DFT results

atomic C on Rh(111) | rev-vdW-DF2 (remark: this method missed its lab check) | formation energy ΔE_f with respect to gaseous CH₄ and H₂: 1.39 eV
gold ad-atom on a free-standing GaSe sheet one layer thick | HSE06 (remark: such values missed their lab check) | charge-state transition level (1+/0) referenced to the VBM: 1.13 eV | charge-state transition level (1+/0) under the CBM: 1.72 eV | (+1/0) charge transition level relative to the vacuum level: -5.18 eV | charge-state transition level (0/1-) referenced to the VBM: 2.51 eV | charge-state transition level (0/1-) under the CBM: 0.33 eV | (0/-1) charge transition level relative to the vacuum level: -3.80 eV
amorphous In-Ga-Zn oxide (In:Ga:Zn = 1:1:2), Ga atom (bonded to 4 O at 1.80 to 1.86 Å), defect-free, quenched sample 5 | r²SCAN (remark: such values missed their lab check; a learned potential made the glass) | ⁷¹Ga C_Q: -13.1 MHz | EFG tensor asymmetry: 0.82
clean InP(110) slab | r2SCAN ΔSCF on r2SCAN+rVV10 geometries | phosphorus 2p3/2 ionisation energy (interior line, approx. 4 Å below the surface, relative to vacuum, calibrated against a single measured line): 133.32 eV
aqueous cleavage of the B-O bond of [BF3-OH]⁻ by HF with H3O⁺, extra explicit H2O: 3, etchant: 1 mol/L, preassociated, pathway: direct, no adduct | LC-ωPBE-D3(BJ)/SMD//B3LYP-D4 (remark: this method missed its lab check) | activation free energy at 25 °C (largest rise from the reactants or any earlier minimum): 94.0 kJ mol⁻¹ | per-bond log10 TST rate (rate in s⁻¹) for 1 M preassociated etchant at T = 25 °C: -3.7
amorphous multicomponent oxide with In, Ga and Zn cations in a mole ratio of 3:1:2, O atom (bonded to 1 In, 2 Ga and 1 Zn; to 1 In, 1 Ga and 1 Zn without the defect; 2.70 Å from the defect) at interstitial H (charge -1; as H on metal; nearest metals Zn at 1.7 Å, Zn at 1.7 Å, In at 3.0 Å, In at 3.2 Å and Ga at 3.3 Å) | LAK on r2SCAN geometries (remark: such values missed their lab check; a learned potential made the glass; the structure isn't a minimum in HSE06; usually not the lowest form at this charge; includes a lasting rearrangement of the glass) | oxygen-17 quadrupolar coupling C_Q: -4.23 MHz
aqueous cleavage of the Hf-O bond of Hf(OH)3-OAl(OH)2(H2O) (a cluster model of doped or mixed HfO2) by HF2⁻, extra explicit H2O: 3, etchant: 1 mol/L, path: alternative to lowest found, mechanism: metal binds incoming group first | ωB97M-V/C-PCM//B3LYP-D4 (remark: this method missed its lab check; the metal has fewer neighbors than in many solids, so may react far more easily than its film; the metal may hold too few waters; ωB97M-V's barriers on metals are below measured ones; forms with a further bridge, which can be much lower, were left out) | activation free energy at 25 °C (largest rise from the reactants or any earlier minimum): 72.4 kJ mol⁻¹
isolated neutral Rb–Ru diatomic system, lowest electronic state obtained, classical binary collision, repulsive part of the potential only, energy in the centre-of-mass frame | scalar-relativistic PBE0 (remark: not checked against measurements) | MTCS at 100 eV: 4.66 Å² | MTCS at 300 eV: 3.02 Å² | MTCS at 1000 eV: 1.68 Å² | MTCS at 3000 eV: 0.872 Å²
a-HfO₂ (6.7 OH/nm²), surface O atom (bonded to 2 H and Hf; donating an H bond to O; 0.1 Å below the adsorbate-free surface's top heavy atom) beside reacted HCl (split into Cl (on Hf) and H (on O)), at a coverage of 0.84/nm² | r2SCAN ΔSCF on r2SCAN+rVV10 geometries (remark: its lab check passed, but had no case like this; one small patch, and a learned potential made the glass; other products may be lower) | O 1s BE (vs. E_vac of the adsorbate-free surface, one-point calibration to experiment): 537.81 eV | oxygen 1s core-electron binding energy shift (ΔCEBE) from the same level in the substrate: 3.46 eV | O 1s initial-state shift vs. the substrate line: 1.64 eV | relaxation contribution to the O 1s chemical shift with respect to the substrate peak: 1.82 eV
zinc blende ZnSe (F4̄3m), Ruᵢ defect | r²SCAN | nearest-neighbour distance d_NN of Ru (neighbour: Zn), charge +2: 2.67 Å | nearest-neighbour distance d_NN of Ru (neighbour: Zn), charge +1: 2.60 Å | nearest-neighbour distance d_NN of Ru (neighbour: Zn), charge 0: 2.55 Å
the gas-phase dissociative ionization e⁻ + MoF3Cl → MoF3⁺ + Cl + 2 e⁻ | ωB97M-V//ωB97X-D3(BJ) (remark: not checked against measurements) | reaction threshold energy from thermochemistry at 0 K: 12.80 eV
alpha-Al2O3 (R-3c), N on O's site next to a vacancy of O, charge +2, spin 1/2, about C1 symmetry, nucleus: O with 4 Al at 1.83 to 2.02 Å, 2.6 Å from the atom with the most spin | HSE06 | Fermi contact hyperfine coupling a_iso of ¹⁷O: -11.8 MHz | ¹⁷O anisotropic hfi parameter (A∥ − a)/2: -5.93 MHz | ¹⁷O quadrupole coupling constant: 2.51 MHz | asymmetry parameter of the electric-field-gradient (EFG) tensor: 0.57 | atomic spin population (Voronoi partitioning): 0.032 electrons | atomic s spin population ρ_s (PAW sphere): 0.002 electrons
ruthenium (Ru) (P6₃/mmc), sheared along [1̄21̄0] on (101̄0), cell otherwise free to relax | RPBE (remark: not checked against measurements; in r2SCAN an instability sets in before the peak) | engineering shear strain γ at the ideal shear strength: 17.5 %
sphalerite-type AlN with Ca and Ti occupying 12.5% and 12.5% of the cation sublattice, respectively, 0 GPa, Al₃₆Ca₆Ti₆N₄₈ quasirandom supercell, single configuration | LDA (remark: not checked against measurements) | E − E_wz: 56.8 meV per formula unit
gaseous HfBr(NMe2)2⁺, cation of: bromobis(dimethylamido)hafnium | ωB97M-V//ωB97X-D3(BJ) | ground-state multiplicity: 1
zinc blende Ga₀.₇₅Sc₀.₂₅N doped with 2.08% Lu on the cation sites, 0 GPa, Ga₃₅Sc₁₂LuN₄₈ quasirandom supercell, single configuration | LDA (remark: not checked against measurements) | lattice parameter a: 4.556 Å
surface reaction SiHI₃* → SiI₃* + H* on the Ni-terminated δ-Ni₂Si(100) surface (axes b < a < c) | RPBE//rev-vdW-DF2 (remark: it probably has a faster way to split) | activation barrier relative to the adsorbed reactant: 0.01 eV | transition-state energy relative to the gas-phase reactant: -1.09 eV
second intermediate in the aqueous cleavage of the Si-O bond of SiF3-OSi(OH)3 (a cluster model of SiO2) by F⁻ with NH4⁺, 3 further explicit waters, etchant at 1 mol/L, its parts already together, associative path; at this point: adduct | ωB97M-V/SMD//B3LYP-D4 | Wiberg bond index (WBI) for the Si-O bond to the departing group: 0.57 | intrinsic atomic orbital (IAO) charge on the Si center: 1.98 e | IAO charge on the leaving O: -1.04 e
amorphous In-Zn oxide (In:Zn = 1:3), Zn atom (bonded to 4 O; 3.68 Å from the defect) at an O vacancy (charge +2; the missing O was bonded to 3 In and 1 Zn; nearest metals Zn at 1.7 Å, In at 2.6 Å, In at 2.7 Å, In at 2.8 Å and Zn at 3.2 Å) | r²SCAN (remark: such values missed their lab check; a learned potential made the glass; includes a lasting rearrangement of the glass) | electric quadrupole interaction constant C_Q(⁶⁷Zn): 16.6 MHz | EFG tensor asymmetry: 0.69
Al(CH3)3 adsorbed on the bare W(110) surface, undissociated, 0.88 molecules/nm² | r2SCAN+rVV10 (remark: this method missed its lab check; at best metastable, as a reacted form is lower in r2SCAN+rVV10) | adsorption energy referenced to ½ (AlMe3)2: -1.69 eV
silanol-terminated SiO₂ (α-cristobalite, (101) face) with 4.9 single ≡Si–OH sites per nm², C atom (in a molecule with no bond to the surface; bonded to 3 H and C; one of 4 alike) of intact adsorbed Si(OEt)4, at a coverage of 0.61/nm² | r2SCAN ΔSCF on r2SCAN+rVV10 geometries (remark: its lab check passed, but had no case like this) | C 1s BE (vs. E_vac of the adsorbate-free surface, one-point calibration to experiment): 290.65 eV
gallium nitride (GaN) (P6₃mc), ordered alloy with scandium at a site fraction x = 1/4 on the gallium sublattice, wurtzite phase, neutral Ga₃ScN₄ cell with P3m1 symmetry, Sc ordered in complete (0001) layers, under uniaxial tensile stress along [0001] | r²SCAN (remark: on a k-mesh that may miss the band edges) | calculated energy gap E_g at 12.5% elongation (top of the filled states to bottom of the empty states, vanishing if the solute adds free electrons or holes): 1.57 eV | calculated energy gap E_g at 15% elongation (top of the filled states to bottom of the empty states, vanishing if the solute adds free electrons or holes): 1.41 eV | calculated energy gap E_g at 16.2% elongation (top of the filled states to bottom of the empty states, vanishing if the solute adds free electrons or holes): 1.37 eV | calculated energy gap E_g at 17.5% elongation (top of the filled states to bottom of the empty states, vanishing if the solute adds free electrons or holes): 1.34 eV
wurtzite-structure Al₀.₆₇Sc₀.₃₃N containing 4.17 at.% magnesium and 4.17 at.% hafnium relative to total cations, zero stress, one Al₂₈Sc₁₆Hf₂Mg₂N₄₈ special quasirandom structure (SQS), single-domain | r²SCAN (remark: not checked against measurements) | e33: 2.58 C m⁻² | e31: -0.70 C m⁻² | e15: -0.22 C m⁻² | e31,f piezoelectric coefficient of a substrate-clamped film: -2.47 C m⁻²
YRh₂B₂C (I4/mmm), DFT-r2SCAN optimised crystal structure | r²SCAN | average carrier speed at the Fermi level: 6.04 ×10⁵ m/s